Computed values

| crystal | symmetry | case | method | remark | result |
|---|---|---|---|---|---|
| the reaction CHCCHCC* → CHCCH* + C2* on Mo(110) | - | - | harmonic transition-state theory on optB88-vdW//rev-vdW-DF2 | the same calculation in rev-vdW-DF2 missed its lab check on barriers; the barrier may be too low, as DFT didn't follow the whole path | log₁₀ of the forward rate constant k_f (s⁻¹) at 200 °C 3.2; log₁₀ of the forward rate constant k_f (s⁻¹) at 300 °C 4.9; log₁₀ of the forward rate constant k_f (s⁻¹) at 400 °C 6.1; log10 k_b (s⁻¹ per site, unit coverages) at 300 °C 0.6 |
| bare C54-TiSi2(001) | - | C atom (bonded to H, 2 C and Ru, and to Ti of the surface; C-C 1.44 Å, C-Ru 2.22 Å, C-surface Ti 2.52 Å) of intact adsorbed RuCp2, coverage 0.64 per nm² | r2SCAN ΔSCF on r2SCAN+rVV10 geometries | not checked against measurements; the thin slab distorts; the surface is metastable, as it has a lower form; partly dissociated, with a bond stretched by over 18% | C 1s core-level shift relative to C bonded to H, 2 C and Ru in gas-phase RuCp2 (adsorbate-free surface's work function added) -1.17 eV; initial-state part of the C 1s shift (relative to C bonded to H, 2 C and Ru in gaseous RuCp2, after adding the adsorbate-free surface's work function) 1.12 eV; final-state (screening) part of the C 1s shift (relative to C bonded to H, 2 C and Ru in gaseous RuCp2, after adding the adsorbate-free surface's work function) -2.29 eV |
| α-quartz O2Si | P3221 | F_i-As_Si, charge +1, spin 1/2, about C1 symmetry, nucleus: F with 1 O at 1.93 Å, part of the defect and with the most spin | r2SCAN on HSE06 geometries | - | N↑ − N↓ in the atom's Voronoi cell 0.501 electrons |
| solid Zr(C16H20)(BH4)2 (C16H20 has SMILES CC(C)(c1ccc[cH-]1)C(C)(C)c1ccc[cH-]1) | - | P-1 phase, molecular solid, 2 formula units in each primitive cell | PBE0-D4//rev-vdW-DF2 | the same calculation in rev-vdW-DF2 missed its lab check on differences between like compounds | sublimation energy excluding zero-point and thermal contributions 112.3 kJ/mol; enthalpy of sublimation at 298 K, estimated as the static sublimation energy minus 2RT 107.4 kJ/mol; DFT-D4 dispersion term in the electronic sublimation energy 103.9 kJ/mol |